Calculated properties

At the r²SCAN+rVV10 level, the reaction RuCpEt(CO)2 → RuC9H10O2* (in which the surface's Si-N bond parts; RuCpEt(CO)2 = dicarbonyl(cyclopentadienyl)(ethyl)ruthenium) at a full inhibitor layer of acetylacetone (enol) (bound by Hacac + NH2* → C5H7O2* + NH3; 3.4 per nm²), less one molecule per cell, on a-Si$_3$N$_4$ with an areal density of 4.3 per nm² for NH$_2$ and 4.3 per nm² for NH (in-plane cell area 1.16 nm²) (remark: one patch of a glass that a learned potential made; the slab has a lower form) shows a reacting O-Si distance at the transition state of 1.73 Å, a reacting C-N distance at the transition state of 1.34 Å and a reacting Si-N distance at the transition state of 2.39 Å.